Crystal; Space group; Case; Theory; Remark; Result
an isolated pair of neutral Al and Te atoms; -; lowest electronic state found; scalar-relativistic r²SCAN; -; "highest occupied orbital energy (1.1 Å apart) -3.45 eV; highest occupied orbital energy (1.2 Å apart) -3.68 eV; highest occupied orbital energy (1.3 Å apart) -3.96 eV; highest occupied orbital energy (1.4 Å apart) -4.29 eV; highest occupied orbital energy (1.5 Å apart) -4.64 eV; highest occupied orbital energy (1.6 Å apart) -4.96 eV"
a free-standing (100) film of 6 cation layers cut from polar orthorhombic (Pca21) HfO2; -; polar axis c, with 2 H2O taken up on each face per 25 Å² cell; HSE06 on r²SCAN+rVV10 geometries; "this method missed its lab check; sensitive to the arrangement of H; the k-mesh can miss a band edge"; ionisation energy (from the bulk band edge, mean of both faces) 6.96 eV
Mo3Si (trimolybdenum silicide); Pm-3n; -; DFT (r2SCAN); not checked against measurements; bulk ballistic conductance per area at 300 K (along [001]) 0.826 ×10¹⁵ S/m²
gas-phase dissociative ionization e⁻ + YCp → Y + Cp⁺ + 2 e⁻; -; -; ωB97M-V//ωB97X-D3(BJ); "not checked against measurements; a ground state's spin is unsure; an atom's spin-orbit lowering may be too small"; thermochemical threshold energy at 0 K 12.37 eV
hydrogenated amorphous silicon carbonitride (SiCN:H) with 39% H (modelled as Si36N22C28H54); -; reaction Si-C + H2S → Si-SH + H-C of one molecule with one Si-C bond, at one 1.92 Å bond picked for a low transition state, with the attacked Si bonded to 2 N and 2 C, and the leaving C to 1 H and 3 Si at angles of 93°, 102° and 146° to the bond; r²SCAN on r²SCAN+rVV10 geometries; "barely checked against measurements; the glass is a bond-switching model; probably about 0.2 eV too low, to judge by coupled cluster on molecules; a higher saddle may lie on the way"; "transition-state energy (relative to the free gas and the empty glass) 0.94 eV; activation barrier (from the molecule's lowest state beside the bond) 1.12 eV"
a free-standing (11-20) film of 6 cation layers cut from α (corundum, R-3c) Ga2O3; -; indexed on a 5.0 × 5.0 × 13.4 Å cell, with 2 H2O taken up on each face per 39 Å² cell; r²SCAN+rVV10; "not checked against measurements; sensitive to the arrangement of H"; "magnitude of the difference between its faces' vacuum levels 0.00 eV; change in ionisation energy from the bare film (from the bulk band edge, mean of both faces) -1.77 eV"
H2 adsorbed on Ru(0001) precovered with 2.5 chd per nm²; -; 1.59 nm² cell, chd: 1,3-cyclohexadiene; optB88-vdW//rev-vdW-DF2; a rough estimate, and no saddle; energy to press the molecule through the layer, relative to the gas 0.14 eV
(0001) face of alpha-quartz SiO2 bearing 9.7 geminal silanols per square nanometer; -; "etch step (*O)Si(OH)3 + H2O(g) → *OH + Si(OH)4(g) (H2O breaking the last Si-O back bond, with a neighbouring group of the surface as the proton's relay; once the site has reacted with 1 H2O), 1.44 nm² cell"; r²SCAN+rVV10; -; lower bound on the transition state's imaginary frequency 319 cm-1
monoclinic (P21/c) ZrO2 with Ce on 12.5% of the cation sites, with the dopants filling adjacent cation planes in turn, normal to the polar phase's a axis; -; stress-free, Zr28Ce4O64 cell; HSE06 on r²SCAN+rVV10 geometries; not checked against measurements; calculated band gap (counting any defect levels) 3.91 eV
substrate-free film of 9 cation planes cut parallel to (100) from a halite-type GaN crystal (Fm-3m); -; bare; r²SCAN+rVV10; this method missed its lab check; "change from the bulk in the spacing between cation layers 1 and 2 (counted from the surface, mean of both faces) -2.6 %; change from the bulk in the spacing between cation layers 2 and 3 (counted from the surface, mean of both faces) 0.4 %; change from the bulk in the spacing between cation layers 3 and 4 (counted from the surface, mean of both faces) -0.1 %; change from the bulk in the spacing between cation layers 4 and 5 (counted from the surface, mean of both faces) 0.0 %"
C; Fd-3m; interstitial Li, charge -1; hybrid DFT (HSE06); from a small supercell, whose images affect the defect strongly; "distance from Li to C (the 6th to 7th nearest C) 1.81 Å; stretching force constant between Li and C (the 6th to 7th nearest C) 7.5 eV/Å²; distance from Li to C (the 8th to 9th nearest C) 1.88 Å; stretching force constant between Li and C (the 8th to 9th nearest C) 5.0 eV/Å²"
aqueous WO2(OH)-OWO2OH + HBr reaction (W–O cleavage, WO3 cluster model); -; 3 further explicit waters, etchant at 1 mol/L, its parts already together, a path on which the metal first binds the new group; PBE0-D3(BJ)/SMD//B3LYP-D4; "this method missed its lab check; includes the metal's uptake of water; the metal may hold too few waters; forms with a further bridge, which can be much lower, were left out"; "Gibbs energy of the reactant complex relative to the separated reactants (25 °C) -13.5 kJ/mol; Gibbs energy of the first transition state relative to the separated reactants (W-Br forms, 25 °C) 48.0 kJ/mol; Gibbs energy of the intermediate relative to the separated reactants (with the bond whole and a new group other than water on the metal, 25 °C) 4.7 kJ/mol; Gibbs energy of the second transition state relative to the separated reactants (W-O breaks, 25 °C) 29.2 kJ/mol; Gibbs energy of the product complex relative to the separated reactants (25 °C) 10.7 kJ/mol"
interstitial C at the asymmetric 52.2° grain boundary (3 -4 0)/(2 -11 10) (Σ75) in fcc Rh; -; site ranked 17 of 141 from the most stable by a learned potential, 0.92 solute atoms per nm²; DFT (PBEsol); not checked against measurements; segregation energy from its most stable site in bulk Rh (negative if bound) -0.59 eV
electron-impact dissociative attachment of SbHF gas forming SbH and F⁻; -; -; B2GP-PLYP-D3(BJ)//ωB97X-D3(BJ); not checked against measurements; thermochemical threshold energy at 0 K 0.82 eV
the reaction cyclo[CH(O)CH2CH2CHCHCH2CH2CH]* → cyclo[C(O)CH2CH2CHCHCH2CH2CH]* + H* on Cu(111); -; -; r²SCAN+rVV10//rev-vdW-DF2; not checked against measurements; reaction energy (each species adsorbed separately) -0.40 eV
In4AsP3; P-43m; interstitial B, an ordered alloy; HSE06 + a hydrogenic model with r²SCAN's band mass; "a lower state may be missing; this method missed its lab check"; "transition level above valence band (+1/0) 1.15 eV; transition level below conduction band (+1/0) 0.00 eV"